the study of doping limits (r²SCAN, against HSE06's band edges) run on ε-bismuth oxide finished: n-type doping limit below the CBM = 0.51 eV, VBM-referenced Fermi energy at the hole-doping limit = 1.16 eV